DFT results

SevenNet-0 (machine-learned potential) predicts that CaMnIrO4 in P2/m has an elastic Debye temperature of 334.8 K.
hybrid DFT (HSE06) predicts that a (0001) film of Au3Sb2 (about 8 Å thick) (remark: doubtful: the k-mesh, or the interpolation on it, may be too coarse) has a work function of 4.1 eV.
rVV10 predicts that Hf2TiSnS8 in C2/m has a mean electron effective mass of 0.55 electron masses.
DFT (LDA) gives a hafnium-for-zirconium substitution (13-fold site) in Fe2Zr3Si4 in C2/m (1 of 9 replaced) (remark: doubtful: it includes the strain energy of another functional's geometry) a substitution energy of 0.1 eV.
SevenNet-l3i5 (machine-learned potential) predicts that Mg2LaPt2 in I4/mmm has a formation energy of -0.9 eV per atom.
SCAN+rVV10 predicts that neutral arsenic on the phosphorus site in Ba3Sr3As4P2 in P-62m (36-atom simulation cell) has a computed widest gap near the Fermi level of 0.568 eV and a computed gap between filled and empty levels of 0.568 eV.
DFT-PBEsol predicts that a tin-for-gold substitution in fluorite-type AuAl2 (1 of 16 replaced) (remark: doubtful) has a substitution energy of 1.6 eV.
LMBJ predicts that Al2S3 in Cmc21 has a mean electron effective mass of 0.67 electron masses.
DFT (r2SCAN) gives the (11-20) surface of CsClF6 in R-3 (15.8 Å film) a computed band gap of 3.5 eV.
DFT-PBEsol predicts that a lithium-for-zinc substitution (next to 4 Se) in ordered Hg0.5Zn0.5Se0.5Te0.5 in P-4m2 (1 of 8 replaced) has a substitution energy of -0.5 eV.
DFT (r2SCAN) predicts that a neutral S-on-Sn antisite in PbSn4S5 in I4 (30-atom cell, from the pure elements) (remark: doubtful: the cells may differ in a second way, such as a distortion that only some of them made, so their differences needn't come from the stated change) has a formation energy of 0.7 eV.
DFT-PBEsol gives a neutral vacancy on the zinc sublattice (site 1 of 5) in Cd2Zn5S5Se2 in R3m (42-atom host supercell, chemical potentials taken from the elemental phases) a formation energy of 3.9 eV.